compound  system  functional  remark  result
single H-for-Pd substitution in the uppermost atomic plane of Pd(111)  H off-centre in the vacancy, vacancy formation energy included  rev-vdW-DF2  -  signed vertical distance of H above the clean slab's top atoms 0.58 angstrom; off-center displacement of H 1.66 angstrom; shortest H–Pd distance 1.71 angstrom; net Bader charge of H -0.05 e; maximum host-atom displacement Δr$_{max}$ 0.06 angstrom
substitutional H at a site 2.2 Å below the Ti(0001) surface  H off-centre in the vacancy, vacancy formation energy included  rev-vdW-DF2  magnetic, but relaxed without spin; a whole plane shifted sideways, so it may depend on the slab's size; metastable, as a structure with a displaced host atom lies over 1 eV lower  signed vertical distance of H above the clean slab's top atoms -1.33 angstrom; off-center displacement of H 1.15 angstrom; shortest H–Ti distance 1.88 angstrom; net Bader charge of H -0.69 e; maximum host-atom displacement Δr$_{max}$ 0.83 angstrom